Simulation summary

* ZnNi4Mn2Ge (space group C2/m): GGA-PBEsol density of states within about 0.2 eV of the Fermi energy 0.484 states/eV per atom, spin polarisation of the electronic states near the Fermi level 1.38 %, largest local magnetic moment (spin contribution) 3.210 μ_B
* NiPd (space group Pm-3m): GGA-PBE density of states within about 0.2 eV of the Fermi energy 1.423 states/eV per atom, mean carrier speed at the Fermi energy 3.022 10⁵ m/s, spin polarisation of the electronic states near the Fermi level -63.25 %, largest local magnetic moment (spin contribution) 0.797 μ_B, E − E(R-3m) 14.22 meV per atom
* Mn2SeTe (space group P-4m2), with the lattice vectors of Zn2SeTe: GGA-PBEsol density of states within about 0.2 eV of the Fermi energy 0.729 states/eV per atom, mean carrier speed at the Fermi energy 2.945 10⁵ m/s, spin polarisation of the electronic states near the Fermi level -28.33 %, largest local magnetic moment (spin contribution) 4.039 μ_B
* ReZrS4 (space group P-6m2), +1% (0001) biaxial strain: r2SCAN+SOC density of states within about 0.2 eV of the Fermi energy 0.517 states/eV per atom
* Ge2SbGaTe5 (space group P3m1): rev-vdW-DF2 density of states within about 0.2 eV of the Fermi energy 0.279 states/eV per atom
* NiPt5Si3 (space group Amm2): revPBE density of states within about 0.2 eV of the Fermi energy 0.218 states/eV per atom
* Pb4PtRh (space group I422), +6.75% shear, axes [001] and [110]: vdW-DF-cx density of states within about 0.2 eV of the Fermi energy 0.585 states/eV per atom
* L12 AuNi3: LDA density of states within about 0.2 eV of the Fermi energy 1.704 states/eV per atom, mean carrier speed at the Fermi energy 2.170 10⁵ m/s, spin polarisation of the electronic states near the Fermi level -73.81 %, largest local magnetic moment (spin contribution) 0.496 μ_B
* RuMgP2 (space group R3m), P = 2 GPa: PW91 density of states within about 0.2 eV of the Fermi energy 0.849 states/eV per atom, mean carrier speed at the Fermi energy 3.429 10⁵ m/s
* InCuNF (space group R3m): TPSS density of states within about 0.2 eV of the Fermi energy 0.232 states/eV per atom, mean carrier speed at the Fermi energy 1.941 10⁵ m/s
* GaB3As2Sb2 (space group P3m1), uniaxial strain ∥ [0001]: -1.6%: GGA-PBEsol density of states within about 0.2 eV of the Fermi energy 0.058 states/eV per atom, elastic strain energy 3.686 meV per atom, uniaxial tensile stress (negative in compression) -4.140 GPa
* inverse Heusler CoMn2Si: r²SCAN density of states within about 0.2 eV of the Fermi energy 0.755 states/eV per atom, mean carrier speed at the Fermi energy 3.234 10⁵ m/s, spin polarisation of the electronic states near the Fermi level -50.16 %, largest local magnetic moment (spin contribution) 3.551 μ_B